Computed values

| Crystal | Method | Ideal work of separation (W_sep) [J/m^2] | Minimum interfacial distance [Å] | Interfacial dipole [eV] |
|---|---|---|---|---|
| Cu2HgGeS4(001) (I-42m)/CaZnF4(001) (I4_1/a) | r2SCAN+rVV10 | 0.57 | 2.31 | 0.13 |